Calculated properties

Formula & Symmetry & Theory & Result \\
\hline
PdRuSr2N & P4/mmm & r²SCAN & Ru–N nearest-neighbor distance 1.88 Å; Sr–N nearest-neighbor distance 2.67 Å; Sr–Pd nearest-neighbor distance 3.27 Å \\
cesium manganese ferrocyanide (Cs2MnFe(CN)6) & Fm-3m & r²SCAN & net magnetization 0.31 μB/atom \\